Simulation summary

LaBi<sub>3</sub>O<sub>4</sub>Br<sub>4</sub> in Amm2
functional: r²SCAN+rVV10 shifted to the HSE06 gap
direct absorption onset at α = 1 μm⁻¹: 3.63 eV
calculated E<sub>onset</sub> − E<sub>g</sub>: 0.47 eV
direct absorption onset at α = 10 μm⁻¹: 4.62 eV
α<sub>dir</sub>(589 nm): 0.00 per μm
ideal solar cell efficiency for a 0.5 μm thick absorber with direct absorption only: 1.1 %

La<sub>2</sub>Zn<sub>4</sub>InSi<sub>3</sub> (lanthanum zinc indium silicide) in P-4m2
functional: r²SCAN
L*: 80
a* value: 0.00
colour coordinate b*: 0.00
C*: 0.00

Zr4Al in I4/m
functional: r²SCAN
hyperbolic spectral bandwidth Δ(ħω): 0.00 eV
average interband contribution to Im(ε) in the 800–2500 nm range: 48

Y3Co4Al12 in P63/mmc
functional: r²SCAN
calculated band-gap energy: 0.00 eV

intermetallic NbWMo in I4mm
functional: r²SCAN
n(Nb 4d) per atom summed over filled states: 4.2
DOS-weighted average of E − E<sub>F</sub> over occupied Nb 4d states: -2.38 eV
n(W 5d) per atom summed over filled states: 4.9
DOS-weighted average of E − E<sub>F</sub> over occupied W 5d states: -2.51 eV
n(Mo 4d) per atom summed over filled states: 5.2
DOS-weighted average of E − E<sub>F</sub> over occupied Mo 4d states: -2.46 eV

Sr<sub>2</sub>PbF<sub>6</sub> (strontium lead fluoride) in Immm
functional: r²SCAN
V/N: 16.6 A^3/atom

Rh<sub>2</sub>SiBi in Pmc2<sub>1</sub>
functional: r²SCAN
n(Rh 4d) per atom summed over filled states: 8.4
DOS-weighted average of E − E<sub>F</sub> over occupied Rh 4d states: -2.81 eV
n(Si 3p) per atom summed over filled states: 2.5
DOS-weighted average of E − E<sub>F</sub> over occupied Si 3p states: -3.85 eV
n(Bi 6s) per atom summed over filled states: 1.7
DOS-weighted average of E − E<sub>F</sub> over occupied Bi 6s states: -11.58 eV

intermetallic Ti<sub>3</sub>Zn<sub>2</sub>Ga in Cmmm
functional: r²SCAN
slope of ln(magnetic moment) vs. ln(volume): 0.80
incompressibility K: 118 GPa